When Cd2SeTe in R-3m is calculated with DFT-r2SCAN, the theoretical density is 7.018 g cm⁻³, the mean nearest-neighbour (NN) spacing is 2.913 Å, the lattice parameter a is 4.151 Å, the c is 20.53 Å and the average distance from the Cd site to its 6 nearest neighbors is 2.946 Å.
We ran DFT-HSE06 on LaZn3Al in I4mm (remark: without LO-TO splitting) and found that its highest phonon wavenumber at q = 0 (without LO–TO splitting) is 293 cm^-1.
We ran SevenNet-l3i5 (machine-learned potential) on InGeS3 in P-31m (remark: doubtful: it includes the strain energy of another functional's geometry) and found that its ΔEf is -0.40 eV/atom.
When Fe7Al2 in P-3m1 is calculated with PET-OMat-S (machine-learned potential) (remark: without LO-TO splitting), the highest phonon wavenumber at q = 0 (without LO–TO splitting) is 354 cm^-1.